According to B2GP-PLYP-D3(BJ)//ωB97X-D3(BJ), the gas-phase ion-pair formation e⁻ + InCl2(NSi2H6) → InCl2⁻ + NSi2H6⁺ (rearranged) + e⁻ (remark: not checked against measurements) has a thermochemical threshold energy at 0 K of 5.68 eV.

At the B2GP-PLYP-D3(BJ)//ωB97X-D3(BJ) level, the As⁺ + OH + 2e⁻ product channel in the electron ionization of gas-phase As(OH) (remark: not checked against measurements; an atom's spin-orbit lowering may be too small) shows a thermochemical threshold energy at 0 K of 12.88 eV.

At the ωB97M-V//ωB97X-D3(BJ) level, the gas-phase dissociative electron attachment e⁻ + SnH(NH2) → Sn(NH2)⁻ + H (remark: not checked against measurements) shows a thermochemical threshold energy at 0 K of 2.18 eV.

According to r2SCAN-D4//ωB97X-D3(BJ), the gas-phase dissociative ionization e⁻ + MoF5(SMe) → MoF4(SMe) + F⁺ + 2 e⁻ (remark: not checked against measurements) has a thermochemical threshold energy at 0 K of 21.03 eV.

At the B2GP-PLYP-D3(BJ)//ωB97X-D3(BJ) level, the gas-phase dissociative ionization e⁻ + GeCl2(SMe2) → GeCl(SMe2) + Cl⁺ + 2 e⁻ (remark: not checked against measurements) shows a thermochemical threshold energy at 0 K of 16.89 eV.

According to ωB97M-V//ωB97X-D3(BJ), the dissociative attachment process e + TiI3 → I + TiI2⁻ in the gas phase (remark: not checked against measurements; unsure, as CCSD(T) disagrees; a ground state's spin is unsure) has a thermochemical threshold energy at 0 K of 0.94 eV.

According to PBE0-D3(BJ)//ωB97X-D3(BJ), the gas-phase ion-pair formation e⁻ + CF2CFCF2 → C2F3⁻ + CF2⁺ + e⁻ (parent molecule: pentafluoroallyl radical) (remark: not checked against measurements) has a thermochemical threshold energy at 0 K of 12.57 eV.

According to ωB97M-V//ωB97X-D3(BJ), the gas-phase dissociative electron attachment e⁻ + Rh(thd) → Rh + thd⁻ (thd: 2,2,6,6-tetramethyl-3,5-heptanedionato) (remark: not checked against measurements; a ground state's spin is unsure; spin-contaminated; an atom's spin-orbit lowering may be too small) has a thermochemical threshold energy at 0 K of 0.72 eV.